Calculated properties

Within DFT (PBEsol), cubic Mn2FeGa (110) in Fm-3m (thickness t = 6.1 Å) is found to have a mean distance to the closest neighbouring atom of 2.453 Å, an extent of the slab's atomic coordinates along the surface normal of 4.160 Å and a minimum distance between any two atoms of 2.372 Å.
A neutral hydrogen interstitial in tetragonal Zr5TaSi4 in P4/m (30-atom supercell) was studied in HSE06 hybrid DFT, where its electronic density of states near the Fermi level (within about 0.4 eV) equals 0.429 states/eV per atom.
Within DFT-LDA, orthorhombic Ti5Ir6Zn (001) in Immm (thickness t = 18.5 Å) is found to have a workfunction of 4.2 eV.
Within HSE06 hybrid DFT, phosphorus at the sulfur position (site 3 of 3) in rhombohedral Zn5S3Te2 in R3m (sublattice concentration 1/12) (remark: doubtful: it includes the strain energy of another functional's geometry) is found to have an energy of substitution of 1.9 eV.